DFT results

Calculations on intermetallic PdAuNiSn (space group P3m1, No. 156) (on the lattice of InAuNiSn) with DFT-r2SCAN yield an e-ph resistivity at 300 K (I ∥ ab) of 16.92 micro-ohm cm, a c-axis electron-phonon resistivity at 300 K of 23.36 micro-ohm cm, an electron-phonon coupling constant λ of 0.389 and an electron mean free path λ (300 K) of 7.821 nm.